According to r2SCAN, hcp-Ru STGB (20-21)[1-210] with W solute (on a Ru site at a distance of 2.4 Å from the grain boundary plane, 1 solute atom per 0.72 nm² of boundary) (remark: this method missed its lab check) has an energy change on moving the solute from a substitutional site in bulk Ru to the segregation site of -0.05 eV.
According to r2SCAN+rVV10, the reaction HfCl4 → HfCl3* + Cl* at a full inhibitor layer of acetylacetone (enol) (bound by Hacac + OH* → C5H7O2* + H2O; 2.5 per nm²) on OH-terminated disordered RuO<sub>2</sub> layer on Ru(0001) at 3.8 OH/nm², modelling native ruthenium oxide (1.57 nm² surface unit cell) (remark: one patch of a glass that a learned potential made) has a transition-state Hf–Cl distance (reacting atoms) of 3.36 Å, a transition-state Hf–O distance (reacting atoms) of 2.10 Å and a transition-state Cl–Ru distance (reacting atoms) of 2.39 Å.
At the rev-vdW-DF2 level, SiH(CH<sub>3</sub>)<sub>3</sub>* → Si(CH<sub>3</sub>)<sub>3</sub>* + H* on Mo(110) (remark: this method missed its lab check; the path may rise further; it probably has a faster way to split; only an estimate, as no saddle converged) shows an activation energy (E<sub>a</sub>) relative to the adsorbed reactant state of 0.17 eV and a transition-state level on the energy profile, with the gas-phase reactant as zero of -0.25 eV.
According to ωB97M-V/SMD//B3LYP-D4, the second transition state in the aqueous cleavage of the Ge-Si bond of Ge(SiH3)(OH)2-SiH3 (a cluster model of SiGe) by H3PO4 (3 further explicit waters, etchant at 1 mol/L, direct path with no adduct; at this point: 2 H transfers) has an IAO net charge q(Ge) of the central atom of 1.32 e and an IAO partial charge of the leaving silicon atom of -0.07 e.
According to PBE0-D3(BJ)/SMD//B3LYP-D4 with no outer waters, the reaction [SnF(H<sub>2</sub>O)<sub>3</sub>]⁺ + F⁻ ⇌ [SnF<sub>2</sub>(H<sub>2</sub>O)] + 2 H<sub>2</sub>O in aqueous solution (remark: the same calculation in ωB97M-V/SMD missed its lab check; the method's mean absolute error on like measurements is 8.8 log units) has a log10 of the association constant at 25 °C of 19.9.
At the r2SCAN + a Boltzmann size-effect model level, TiNi2Cu [Pmmn] ((011) top surface, current along [100], single crystal with fully diffuse surfaces, with the a axis shorter than b) (remark: not checked against measurements; its bulk resistivity comes from a calculation that missed its lab check) shows a ρ<sub>film</sub> (5 nm, 295 K) of 18.2 micro-ohm cm, a ρ<sub>film</sub> (10 nm, 295 K) of 14.3 micro-ohm cm and a ρ<sub>film</sub> (20 nm, 295 K) of 12.2 micro-ohm cm.
At the r2SCAN+rVV10 level, a shorted capacitor of wurtzite GaN (0001) between C-ended TaC(111) electrodes (8 cation planes thick, rock-salt TaC strained to fit the film, single domain, planes counted from the interface that the polarization points away from) (remark: not checked against measurements; an interface reacted) shows a cation ⟨q<sub>Bader</sub>⟩ in cation layer 1 of 1.27 e, a cation ⟨q<sub>Bader</sub>⟩ in cation layer 2 of 1.61 e, a cation ⟨q<sub>Bader</sub>⟩ in cation layer 3 of 1.62 e, a cation ⟨q<sub>Bader</sub>⟩ in cation layer 4 of 1.62 e, a cation ⟨q<sub>Bader</sub>⟩ in cation layer 5 of 1.62 e and a cation ⟨q<sub>Bader</sub>⟩ in cation layer 6 of 1.62 e.
At the HSE06 + Boltzmann transport with a constant mean free path level, CaNiN (calcium nickel nitride) [P4<sub>2</sub>/mmc, #131] (structure optimized with r2SCAN) (remark: the same calculation in r2SCAN missed its lab check; a component's sign depends on the scattering that is assumed; so anisotropic that a polycrystal's value can lie far from the mean; numerically unsure, as it hardly conducts in one direction) shows an ordinary Hall effect (OHE) coefficient in a weak a-axis magnetic field at 295 K (negative for electrons) of 1.89 ×10⁻¹⁰ m³/C, a low-field ordinary Hall coeff. (295 K, B ∥ c, n-type negative) of -0.030 ×10⁻¹⁰ m³/C and a directional mean of the ordinary Hall coefficient for ω<sub>cτ</sub> ≪ 1 at 295 K (R<sub>H</sub> < 0 for electrons) of 1.25 ×10⁻¹⁰ m³/C.
According to r2SCAN+rVV10, interstitial B in AlSb [F-43m] has a Q<sub>Bader</sub>(B), q = 0 of -1.01 e and a Q<sub>Bader</sub>(B), q = -1 of -1.94 e.
According to r2SCAN, the asymmetric 48.9° grain boundary (1 -4 0)/(-10 -2 7) (Σ51) in fcc Cu has an excess volume per unit interface area of 0.29 Å and a nearest-neighbor Cu-Cu distance (shortest) of 2.30 Å.
At the r2SCAN on r2SCAN+rVV10 geometries level, a C atom (in CH3Zn; bonded to 3 H and Zn) of reacted ZnMe2 (split into CH3Zn (on Al and Ni) and CH3 (on Al and Ni)) on clean (110) surface of NiAl (adsorbed at an areal density of 1.08/nm²) (remark: other products may be lower) shows a C Bader charge (ground state) of -0.35 e.
At the detailed balance with unit sticking on rev-vdW-DF2 level, SiH4 adsorbed on Si-terminated TaSi2(10-12) (remark: this method missed its lab check on binding energies; some starts fell apart, so it may be short-lived) shows a log10 of the rate constant for desorption in s⁻¹ at 200 °C of 7.9, a log10 of the rate constant for desorption in s⁻¹ at 300 °C of 9.3 and a log10 of the rate constant for desorption in s⁻¹ at 400 °C of 10.3.